DFT results

According to r2SCAN+rVV10, monoclinic yttrium monocarbide in C2/m has a volume of 16.7 Å3/atom.
According to r²SCAN, orthorhombic Cr₂GeHfSe₆ in Fdd2 has a density of 6.03 g/cc, a formation energy with respect to competing phases of 64 meV atom⁻¹ and an E_coh of 4.11 eV atom⁻¹.
According to r²SCAN, orthorhombic Al₂In₃Pt₂(071) surface in Immm has a surface energy σ of 0.92 J m-2.
At the r2SCAN+rVV10 level, orthorhombic InSc₃Se₆ in Pna2₁ shows a volume of 24.6 Å3/atom.
According to r²SCAN, tetragonal AsGe₃Ru₈ScTi₂V in P4/mmm (no spin) has a volume of 13.8 Å3/atom.
According to r2SCAN+rVV10, orthorhombic AsAuNa₂ in Cmcm has a volume of 22.0 Å3/atom.
According to r²SCAN, trigonal Co₃IrMn₂ in P3m1 has a formation energy per atom of -0.08 eV atom⁻¹.
According to DD-r2SCANH with spin-orbit coupling, CsNaPdTe2 in Cmc21 has a bandgap difference (lowest direct − fundamental, DD-r2SCANH) of 0.50 eV.
At the HSE level, Sr2La2O5 in Cmce shows a net magnetization of 0.00 Bohr magnetons per atom.
According to r2SCAN+U+rVV10, orthorhombic Mn₃NaO₆ in Cmcm has a bulk elastic modulus of 71 GPa.
According to r²SCAN, monoclinic RuSbTc₅ in P2₁/m has a volume of 16.0 Å3/atom.
According to r²SCAN, orthorhombic Ga₂Hf₃SiTa₂ in Cmcm has a net magnetization of 0.00 Bohr magnetons per atom.